Computed values

MgZnO2 (magnesium zinc oxide) in Pmc2_1, no. 26, phosphorus on the oxygen site, ordered alloy structure, 2a position with a local environment of 2 Mg and 2 Zn, site–neighbour distances averaging 1.98 Å by HSE -> distance from the P atom to its nearest neighbour, O (charge +7) 1.53 Å, displacement of the P atom from the lattice site (charge +7) 1.73 Å, distance from the P atom to its nearest neighbour, O (charge +5) 1.61 Å, displacement of the P atom from the lattice site (charge +5) 1.60 Å, distance from the P atom to its nearest neighbour, O (charge +3) 1.66 Å, displacement of the P atom from the lattice site (charge +3) 1.50 Å
GaN(0001) with NH2 on three of every four top Ga atoms and NH3 on the fourth, with adsorbed CO2, coverage 0.95 per nm², reacted: CH2NO2 (with NH2 from the surface, on Ga) by r2SCAN+rVV10 (remark: not checked against measurements; the slab has an unscreened polarization field; other products may be lower) -> reactive adsorption energy from the gas (negative if exothermic) -0.78 eV
elementary reaction cyclo[CH(SiI3)CHCHCHCH]_ads → cyclo[CH(SiI2)CHCHCHCH]_ads + I_ads over Si/Ti-terminated C54-type TiSi2(131) (axis setting a < b < c) by rev-vdW-DF2 (remark: not checked against measurements) -> reaction energy (each species adsorbed separately) -2.16 eV
MgZnO2 (Pmc21) with Ga replacing 6.25% of the Zn atoms, i.e. 1.3×10²¹ Ga atoms per cm³, ordered alloy phase, periodic dopants in the neutral charge state, undoped r2SCAN lattice vectors, spin-orbit effects omitted by r²SCAN (remark: the same calculation in HSE06 missed its lab check) -> Fermi level above the valence band edge 3.673 eV, rise of the absorption edge 1.028 eV, optical effective mass of the electrons 0.505 m_e, unscreened plasma energy 1.90 eV